Calculated properties

When a Ga atom (bonded to 4 O; 3.57 Å from the defect) at an O vacancy (charge +2; the missing O was bonded to 3 Ga; nearest metals Ga at 1.8 Å, Ga at 1.9 Å, Ga at 2.6 Å, Ga at 3.2 Å and Ga at 3.3 Å) in non-crystalline Ga-Zn oxide of metal composition Ga:Zn = 5:1 is calculated with LAK on r²SCAN geometries (remark: such values missed their lab check; a learned potential made the glass; includes a lasting rearrangement of the glass), the C_Q(⁷¹Ga) is 18.5 MHz.

When Al(CH3)2 adsorbed on an Al/Ni-terminated NiAl(110) slab already carrying 1.2 iPr-amd per nm² (1.64 nm² cell, iPr-amd: N,N'-diisopropylacetamidinate) is calculated with r²SCAN+rVV10//rev-vdW-DF2 (remark: the same calculation in rev-vdW-DF2 missed its lab check on clean surfaces; the clean surface's cell may differ in width), the ΔΔE_ads vs. clean surface (positive = weaker binding) is 0.09 eV.

We ran r²SCAN on HSE06 geometries on niobium at the zirconium position paired with an oxygen interstitial (Nb_Zr–O_i) in m-ZrO2 (charge 0, spin 1/2, about C1 symmetry, nucleus: O with 3 Zr at 2.04 to 2.18 Å, 2.56 Å from the atom with the most spin) (remark: this charge is never the stable one; in a test radical the isotropic part was over 25% off the all-electron value) and found that its isotropic ¹⁷O hyperfine constant A_iso is -9.05 MHz and its axial component of the ¹⁷O hyperfine tensor, (A∥ − A_iso)/2 is -5.98 MHz.

We ran HSE06-D3(BJ)//r²SCAN+rVV10 on the etch step (*N)2Si(OH)2 + H2O(g) → (*N)Si(OH)3 + *NH (H2O breaking the Si-N back bond; once the site has reacted with 1 H2O) on amorphous Si3N4 with 4.3 NH2 and 4.3 NH per nm² (at the Si that starts bonded to O at 1.65, O at 1.66, N at 1.74 and N at 1.74 Å, whose 1.74 Å bond breaks, 1.16 nm² cell) (remark: not checked against measurements; one patch of a glass that a learned potential made; one site of one small amorphous model; the surface is metastable, as it has a lower form) and found that its adsorption energy E_ads before reaction (negative = exothermic) is -0.70 eV and its reaction energy from separated reactants to product at the most favorable site found is -1.38 eV.